[PBEsol ΔSCF on r²SCAN+rVV10 geometries] β-Si3N4 (0001) facet functionalized with NH2 at 6.0/nm² and NH at 6.0/nm², N atom (in C2H10N3Si; bonded to 2 C and Si) of the adsorbed product of the step N-SiH(NMe2)2* + N2H4 → N-SiH(NMe2)(NHNH2)* + HNMe2 (earlier: SiH(NMe2)3 binds at N-H and loses NMe2 as HNMe2), 0.67 nm⁻² coverage (remark: its lab check passed, but had no case like this; the product may have lower forms): binding energy E_b of the nitrogen 1s level with respect to the vacuum level of the surface without adsorbates (calibrated to one measured line) = 402.89 eV, N 1s CLS relative to the substrate component = 2.34 eV